a-HfO2 (6.7 OH/nm²), reaction O-H* + Hf(NMe2)4 → O-Hf(NMe2)3* + HNMe2 (Hf(NMe2)4 = tetrakis(dimethylamido)hafnium) at a full inhibitor layer of imidazole (bound by imidazole + OH* → C3H3N2* + H2O; 3.3 per nm²), 1.19 nm² slab cell, gas phase at 10 Pa / transition-state theory on r2SCAN+rVV10 (remark: not checked against measurements; one patch of a glass that a learned potential made; with estimated vibrations) / log10 of the prefactor of the reaction from the adsorbed state in s⁻¹ (250 °C): 13.1 / log10 of the reverse rate constant in s⁻¹ (250 °C): 11.4 / log10 of the reaction probability per collision (250 °C): 0.0
a-SiO2 (4.1 OH/nm²), reaction AlHMe2 → AlC2H6* + H* (AlHMe2 = hydridodimethylaluminium) at a full inhibitor layer of (dimethylamino)trimethylsilane (bound by SiMe3(NMe2) + H* → SiC3H9* + C2H7N; 2.8 per nm²), less one molecule per cell,, 1.45 nm² slab cell, gas phase at 10 Pa / transition-state theory on r2SCAN+rVV10 (remark: not checked against measurements; one patch of a glass that a learned potential made; the slab has a lower form; with estimated vibrations) / log10 of the prefactor of the reaction from the adsorbed state in s⁻¹ (250 °C): 13.3 / log10 of the rate constant of the reaction from the adsorbed state in s⁻¹ (250 °C): 4.9
clean Ru(0001), reaction Ru(tmm)(CO)3 → Ru(tmm)(CO)2* + CO* (Ru(tmm)(CO)3 = tricarbonyl(trimethylenemethane)ruthenium) at a full inhibitor layer of butyltrihydroxysilane (bound by Si(nBu)(OH)3 → SiC4H11O3* + ½ H2; 5.1 per nm²), 1.57 nm² slab cell, gas phase at 10 Pa / transition-state theory on r2SCAN+rVV10 (remark: not checked against measurements; a structure isn't fully relaxed; from a constrained structure, not a true saddle; the inhibitors move aside, over an unknown barrier; with estimated vibrations) / log10 of the prefactor of the reaction from the adsorbed state in s⁻¹ (250 °C): 12.5 / log10 of the rate constant of the reaction from the adsorbed state in s⁻¹ (250 °C): -41.1
bare Cu(111), reaction [C4H3S]* + HfCp(NMe2)3 → NMe2* + [C4H3S]Hf(C5H5)(NMe2)2* (HfCp(NMe2)3 = (cyclopentadienyl)tris(dimethylamido)hafnium) at a full inhibitor layer of thiophene (bound by thiophene → C4H3S* + ½ H2; 4.7 per nm²), 1.48 nm² cell, gas at 10 Pa / transition-state theory on r2SCAN+rVV10 (remark: not checked against measurements; a structure isn't fully relaxed; from a constrained structure, not a true saddle; with estimated vibrations) / log10 of the prefactor of the reaction from the adsorbed state in s⁻¹ (250 °C): 12.7 / log10 of the rate constant of the reaction from the adsorbed state in s⁻¹ (250 °C): -25.5
clean W(110), reaction HfCl4 → HfCl3* + Cl* at a full inhibitor layer of aniline (bound by aniline → C6H6N* + ½ H2; 2.7 per nm²), 1.48 nm² slab cell, gas phase at 10 Pa / transition-state theory on r2SCAN+rVV10 (remark: not checked against measurements; from a constrained structure, not a true saddle; the top may be a constrained point on the way into the layer; with estimated vibrations) / log10 of the prefactor of the reaction from the adsorbed state in s⁻¹ (250 °C): 13.5 / log10 of the rate constant of the reaction from the adsorbed state in s⁻¹ (250 °C): 12.2
bare TiN(100), reaction Ru(EtCp)(NC4H4) → Ru(EtCp)* + NC4H4* (Ru(EtCp)(NC4H4) = (ethylcyclopentadienyl)(pyrrolyl)ruthenium) at a full inhibitor layer of acetylacetone (enol) (bound by Hacac → C5H7O2* + ½ H2; 3.4 per nm²), 1.78 nm² cell, gas at 10 Pa / transition-state theory on r2SCAN+rVV10 (remark: not checked against measurements; a surface atom is drawn up, over an unknown barrier; from a constrained structure, not a true saddle; its electronic state is in doubt; with estimated vibrations) / log10 of the prefactor of the reaction from the adsorbed state in s⁻¹ (250 °C): 12.9 / log10 of the rate constant of the reaction from the adsorbed state in s⁻¹ (250 °C): -49.9
wurtzite-structure (B4) CoO(0001) with 5.7 bridging OH per nm², standing in for the native oxide of cobalt, reaction C4H12NSi* + H2 → C4H13NSi + H* at a full inhibitor layer of bis(dimethylamino)dimethylsilane (bound by SiMe2(NMe2)2 + H* → SiC4H12N* + C2H7N; 2.8 per nm²), 1.40 nm² slab cell, gas phase at 10 Pa / transition-state theory on r2SCAN+rVV10 (remark: this method missed its lab check on layers' densities and losses; a higher saddle may lie on the way; with estimated vibrations) / log10 of the prefactor of the reaction from the adsorbed state in s⁻¹ (250 °C): 9.4 / log10 of the rate constant of the reaction from the adsorbed state in s⁻¹ (250 °C): -12.6
amorphous MoO3 with 4.1 × 10¹⁴ OH/cm² (model of Mo native oxide), reaction O-H* + Mo(PhEt)2 → O-Mo(PhEt)(PhEt·H)* (Mo(PhEt)2 = bis(ethylbenzene)molybdenum), 1.46 nm² slab cell, gas phase at 10 Pa / transition-state theory on r2SCAN+rVV10 (remark: this method missed its lab check on sticking probabilities; a higher saddle may lie on the way; a lower path may exist; one patch of a glass that a learned potential made; other bonds change too; with estimated vibrations) / log10 of the prefactor of the reaction from the adsorbed state in s⁻¹ (250 °C): 12.6 / log10 of the rate constant of the reaction from the adsorbed state in s⁻¹ (250 °C): -3.1